Simulation summary

crystal; symmetry; case; method; work function [eV]
Fe5Co6Al; Immm; (011) surface, ending in half a plane of Al over Co; DFT-r2SCAN; 4.05